First-principles data

Within r²SCAN+rVV10, NH3 on a Ge(100)-(2×1) slab whose dimers each hold one SH and one H, with all SH on the same side of the row (adsorbed without dissociation, 0.78/nm²) is found to have a net Bader charge on the adsorbate of 0.06 e and a vacuum level shift on adsorption of -0.42 eV. Within PBE0-D3(BJ)//ωB97X-D3(BJ), the process e⁻ + SnO(OH)2 → SnO(OH) + OH⁻ (dissociative attachment, gas phase) (remark: not checked against measurements) is found to have a thermochemical threshold energy at 0 K of 1.20 eV. Within r²SCAN, an O atom (neighbours Ga at 1.84 Å (which has 4 O), Ga at 1.85 Å (4 O), Zn at 2.06 Å (5 O); H at 2.27 Å; 2.27 Å from the defect) at an O vacancy holding one H (charge -1; as H on metal; the missing O was bonded to 3 In; nearest metals In at 1.9 Å, In at 1.9 Å, In at 2.0 Å, Zn at 2.9 Å and Ga at 3.5 Å) in a-InGaZnO4 model prepared by cooling at 3 K/ps (remark: such values missed their lab check; a learned potential made the glass; metals trap two of the electrons, and in HSE06 such forms are almost never as stable as charge +1; includes a lasting rearrangement of the glass) is found to have a quadrupole coupling C_Q of ¹⁷O of -3.64 MHz and a field-gradient asymmetry η of 0.75. Within HSE06 (partly with r²SCAN force constants) + T-matrix and Boltzmann transport, a C-for-Zn substitution in wurtzite ZnO (charge state +2, off-center C, phonon-carrier scattering neglected, directionally averaged) (remark: the same calculation in r2SCAN missed its lab check on dopants that give free carriers; the defect's scattering is probably a little low; rough, as an atom is too loosely held to be harmonic) is found to have a threshold defect concentration (lowering the lattice thermal conductivity at 300 K by 10%) of 1.6e+18 cm⁻³ and a threshold defect concentration (lowering the lattice thermal conductivity at 300 K by 50%) of 3e+19 cm⁻³. wurtzite Ga0.75Sc0.25N with La on 2.08% of the cation sites (stress-free, one quasi-random Ga35Sc12LaN48 cell) was studied in HSE06 (remark: not checked against measurements), where its static permittivity perpendicular to c (at fixed strain) equals 10.42 and its static permittivity along c (at fixed strain) equals 12.67. Within r²SCAN+rVV10, the reaction Ge2H6(g) → Ge2H5* + H* (dissociative adsorption) at two bonded surface atoms (bare Si and bare Si) on Si(110) with H termination away from the reaction site (in-plane supercell area 1.25 nm²) (remark: not checked against measurements; other bonds change too; the product isn't quite the equation's) is found to have a reaction energy (from the separated reactants to the product) of -1.38 eV. A surface Al atom (bonded to 3 O, and to Cl of the adsorbate; 0.3 Å above the adsorbate-free surface's top heavy atom; one of 3 alike) beside intact adsorbed TaCl5 on bare alpha-Al2O3 (0001) (surface coverage 0.73 nm⁻²) was studied in r²SCAN on r²SCAN+rVV10 geometries, where its Bader charge of Al (ground state) equals 2.46 e, its Bader charge of Al (with the core hole, counting its charge) equals 2.88 e and its range of the initial-state Al 2p3/2 shifts over the like atoms (highest less lowest) equals 0.29 eV. Within rev-vdW-DF2, the reaction CNH* → NH* + C* on Co(0001) (remark: not checked against measurements) is found to have a reaction energy (each species adsorbed separately) of -0.28 eV. Interstitial Ti in monoclinic HfO2 (P21/c) (in its lowest form at each charge) was studied in r²SCAN (remark: not checked against measurements), where its transition level above valence band (+4/+3) equals 1.63 eV, its pressure coefficient of the transition level's height above the valence band (+4/+3) equals -26 meV/GPa and its pressure coefficient of the transition level's depth below the conduction band (+4/+3) equals 31 meV/GPa. Within HSE06 ΔSCF, a Si atom (bonded to 4 O at 1.60 to 1.63 Å; 2.2 Å into the amorphous SiO2 from the Si/SiO2 interface at the channel's lower face) in a stack of HfO2/SiO2 on Si(001) (model 2) (remark: atoms' shifts narrowly missed their lab check; one small model of the interface; the frozen core made Si's shifts 12% too large in test molecules; includes this model's interface dipole) is found to have a core-level Si 2p binding-energy shift (relative to the mean line inside the Si) of 3.66 eV. Within rev-vdW-DF2, Mo(C2H4)Cl3/Mo(110) is found to have a shortest bond from adsorbate Mo to surface Mo of 2.51 Å, a shortest bond from adsorbate C to surface Mo of 2.29 Å, a shortest bond from adsorbate H to surface Mo of 2.10 Å, a shortest bond from adsorbate Cl to surface Mo of 2.53 Å, a Mo-C bond length within the adsorbate of 2.29 Å and a Mo-H bond length within the adsorbate of 2.16 Å. The reaction AlCl3 → AlCl2* + Cl* at a full inhibitor layer of (dimethylamino)trimethylsilane (bound by SiMe3(NMe2) → SiC5H14N* + ½ H2; 1.9 per nm²) on clean Ru(0001) (in-plane cell area 1.57 nm²) was studied in r²SCAN+rVV10 (remark: not checked against measurements; the inhibitors move aside, over an unknown barrier; the top may be a constrained point on the way into the layer), where its transition-state energy (relative to the separated reactants) equals 0.11 eV and its shift of the transition-state energy by the inhibitor (inhibited less uninhibited surface, each at its best site) equals 2.73 eV. Within PBE0-D3(BJ)//ωB97X-D3(BJ), the gas-phase electron–TaClBr4 collision process yielding the TaClBr3⁺ fragment ion, a neutral Br atom and 2 free electrons (remark: not checked against measurements) is found to have a thermochemical threshold energy at 0 K of 9.84 eV. SnO2 (tetragonal, P42/mnm) with 6.25% Mo occupancy of the Sn site (1.7×10²¹ cm⁻³) (neutral dopants in a periodic supercell, undoped r2SCAN lattice parameters, without SOC) was studied in r²SCAN (remark: not checked against measurements; dopant states pin the Fermi level, so the carrier count is an estimate), where its computed mean energy of the majority-spin Mo d level in the gap (above the valence band edge) equals 1.30 eV, its computed bottom of the majority-spin Mo d level in the gap (above the valence band edge) equals 1.21 eV, its computed top of the majority-spin Mo d level in the gap (above the valence band edge) equals 1.36 eV, its filling of the majority-spin Mo d level in the gap equals 100 % and its share on Mo of the majority-spin Mo d level in the gap equals 76 %. gaseous BaF (name: barium monofluoride) was studied in ωB97M-V without VV10//ωB97X-D3(BJ), where its dipole moment equals 2.73 D. A Cd-for-Si substitution in α-quartz SiO2 (total magnetic moment 0 μB for q = 0 and 1 μB for q = -1) was studied in HSE06 (remark: it has rearranged away from the named sites; a lower electronic state was found; such energies were too low in their lab check), where its vertical emission energy if radiative (electron capture at charge 0) equals 0.20 eV, its vertical photoionization energy (electron release from charge -1) equals 7.68 eV, its vertical emission energy if radiative (hole capture at charge -1) equals 0.14 eV and its vertical photoionization energy (hole release from charge 0) equals 7.62 eV.